zinc blende AlN with Sr on 8.33% of the cation sites and Hf on 8.33% of the cation sites, stress-free, one quasi-random Al40Sr4Hf4N48 cell by r²SCAN+rVV10 -> ECN(Al) 4.0, average bond length of Al 1.906 Å, ECN(Hf) 4.0, average bond length of Hf 2.052 Å, ECN(Sr) 4.0, average bond length of Sr 2.385 Å
Li/P co-doped rocksalt AlN with 8.33% Li and 8.33% P on the cation sites, stress-free, one quasi-random Al40Li4P4N48 cell by r²SCAN+rVV10 -> ECN(Al) 5.8, average bond length of Al 2.008 Å, ECN(P) 5.6, average bond length of P 1.847 Å, ECN(Li) 5.9, average bond length of Li 2.102 Å
layered hexagonal (held flat) Al0.67Sc0.33N with Zn on 2.08% of the cation sites and O on 2.08% of the anion sites, stress-free, one quasi-random Al31Sc16ZnN47O cell by r²SCAN+rVV10 -> ECN(Al) 4.5, average bond length of Al 1.974 Å, ECN(Sc) 4.9, average bond length of Sc 2.107 Å, ECN(Zn) 4.2, average bond length of Zn 2.058 Å
Ca-Hf co-doped h-BN-like AlN (8.33% Ca, 8.33% Hf of cation sites), constrained to be planar, clamped to the wurtzite phase's (0001) plane at +2% biaxial strain, one quasi-random Al40Ca4Hf4N48 cell by r²SCAN+rVV10 -> ECN(Al) 3.8, average bond length of Al 1.887 Å, ECN(Ca) 4.8, average bond length of Ca 2.189 Å, ECN(Hf) 4.6, average bond length of Hf 2.055 Å